Computed values

ZnMn2O4 (zinc manganite) (I41/amd) was studied in DFT (PBEsol) (remark: not the ground state), where its lattice constant a equals 5.694 Å, its lattice constant c equals 9.291 Å, its density equals 5.276 g/cm³, its mean distance to the nearest neighbour equals 1.927 Å, its shortest distance from O to its first shell of neighbours equals 1.919 Å and its longest distance from O to its first shell of neighbours equals 1.971 Å. In experiments on it, a = 8.092 Å (tetragonally distorted spinel, 298 K, face-centred pseudo-cubic cell) and the density is 5.252 g/cm³ (hetaerolite, X-ray density).
ordered InSe0.5S0.5 (R3m) was studied in DFT-LDA, where its bulk modulus equals 32 GPa.
Within SevenNet-0 (machine-learned potential), TaSbO5 (Pm) (biaxial ε∥ = +1.6%, (100) plane) is found to have a volume of 14 Å³ per atom.
Within DFT (PBEsol), ordered Ga0.8In0.2P0.6As0.4 (Cm) is found to have a mean distance from the In site to its 4 nearest neighbours of 2.544 Å.
Within DFT (PBEsol), ordered TiSi0.5Ge0.5 (C2/m) (remark: without LO-TO splitting) is found to have a highest zone-center phonon frequency of 353 cm⁻¹.
Within DFT (PBEsol), ordered Hf0.25Ti0.5Zr0.25O2 (Pmmm) is found to have a formation energy of -3.3 eV per atom.
Within PBE+U, PtCr2O4 (Imma) is found to have a volume of 12 Å³ per atom.
MoGeSi (Cmmm) (-2.4% uniaxial strain along [001]) was studied in PET-MAD-S 1.6 (machine-learned potential), where its volume equals 14 Å³ per atom.